| crystal | system | method | length of the Ga–P bond to the leaving group [Å] |
|---|---|---|---|
| INT2 of the aqueous H₂O₂ oxidation of the Ga-P bond in the Ga(OH)₂(H₂O)-PH₂ cluster model of GaP | 3 further explicit waters, etchant at 1 mol/L, multistep oxidation; at this point: with the bond whole and a new group other than water on the metal | B3LYP-D4/C-PCM | 2.668 |